Calculated properties

| formula | case | functional | remark | result |
|---|---|---|---|---|
| amorphous ternary oxide containing indium and gallium in a mole ratio of 1 to 2 | O atom (bonded to 2 In and 1 Ga; to 1 In and 2 Ga without the defect; 3.01 Å from the defect) at an O vacancy (charge 0; the missing O was bonded to 3 Ga; nearest metals Ga at 1.4 Å, Ga at 1.6 Å, Ga at 2.3 Å, In at 3.2 Å and In at 3.7 Å) | HSE06 on r²SCAN geometries | such values missed their lab check; a learned potential made the glass; includes a lasting rearrangement of the glass | nuclear quadrupole coupling constant C_Q of ¹⁷O 2.94 MHz |
| amorphous ternary oxide containing indium and gallium in a mole ratio of 1 to 5 | O atom (bonded to 2 In and 1 Ga; to 2 In and 2 Ga without the defect; 2.35 Å from the defect) at an O vacancy holding one H (charge -1; as H on metal; the missing O was bonded to 3 Ga; nearest metals Ga at 2.0 Å, Ga at 2.2 Å, Ga at 2.2 Å, Ga at 3.4 Å and In at 3.5 Å) | r2SCAN | such values missed their lab check; a learned potential made the glass; it may ionize in a larger cell; metals trap two of the electrons, and in HSE06 such forms are almost never as stable as charge +1 | nuclear quadrupole coupling constant C_Q of ¹⁷O -5.15 MHz; quadrupole asymmetry parameter η 0.41 |
| amorphous ternary oxide containing indium and gallium in a mole ratio of 1 to 1 | O atom (bonded to 2 In and 1 Ga; 3.36 Å from the defect) at an O vacancy holding two H (charge +2; as one H on metal and a hydroxyl; the missing O was bonded to 3 Ga; nearest metals Ga at 1.9 Å, Ga at 2.0 Å, Ga at 2.4 Å, In at 3.3 Å and Ga at 3.3 Å) | LAK on r²SCAN geometries | such values missed their lab check; a learned potential made the glass | nuclear quadrupole coupling constant C_Q of ¹⁷O 5.19 MHz |
| amorphous Ga-Zn oxide (Ga:Zn = 5:1) | O atom (bonded to 2 Ga and 1 Zn; 3.00 Å from the defect) at an O vacancy holding one H (charge -1; as H on metal; the missing O was bonded to 3 Ga; nearest metals Ga at 1.8 Å, Ga at 1.8 Å, Ga at 1.9 Å, Zn at 3.6 Å and Ga at 3.6 Å) | LAK on r²SCAN geometries | such values missed their lab check; a learned potential made the glass; metals trap two of the electrons | nuclear quadrupole coupling constant C_Q of ¹⁷O 5.42 MHz |
| amorphous ternary oxide containing gallium and zinc in a mole ratio of 1 to 1 | O atom (bonded to 3 Ga; 3.00 Å from the defect) at an O vacancy (charge 0; the missing O was bonded to 2 Ga and 1 Zn; nearest metals Ga at 1.5 Å, Ga at 1.6 Å, Zn at 2.3 Å, Zn at 3.3 Å and Ga at 3.6 Å) | HSE06 on r²SCAN geometries | such values missed their lab check; a learned potential made the glass | nuclear quadrupole coupling constant C_Q of ¹⁷O 6.09 MHz |
| amorphous InGaZnO4 (cooled at 3 K/ps) | O atom (bonded to 1 In, 1 Ga and 1 Zn; 3.75 Å from the defect) at interstitial H (charge +1; as a hydroxyl; nearest metals Zn at 2.3 Å, Zn at 2.4 Å, Zn at 2.5 Å, Ga at 2.6 Å and In at 2.9 Å) | LAK on r²SCAN geometries | such values missed their lab check; a learned potential made the glass; includes a lasting rearrangement of the glass | nuclear quadrupole coupling constant C_Q of ¹⁷O 4.75 MHz |
| amorphous InGaZnO_x (In/Ga/Zn molar ratio 1/4/1) | O atom (bonded to 2 Ga and 1 Zn at 1.83 to 1.99 Å) (the higher in coupling of 2 such), defect-free, quenched sample 7 | r²SCAN with semicore states | such values missed their lab check; a learned potential made the glass | nuclear quadrupole coupling constant C_Q of ¹⁷O 6.30 MHz |